Crystal & Symmetry & Functional & B0 [GPa] \\
\hline
Hf4ZrAg5 & P4/mmm & GGA-PBEsol & 122 \\
Fe2MnPdNi4 & #123 & GGA-PBEsol & 190 \\
Zn3CdHg2S6 & #1 & GGA-PBEsol & 69 \\
Sr2CuAuO4 & #12 & GGA-PBEsol & 93 \\
PdNi12Ag3 & #123 & EAM (force field) & 126 \\
CoNiSn2 & #11 & PET-OMat-S (machine-learned potential) & 110 \\
Cd5Hg2S6Se & R3m & PET-OMat-S+D3(BJ) (machine-learned potential) & 57 \\
Sc2Rh4Cu2B & #139 & GGA-PBEsol & 191 \\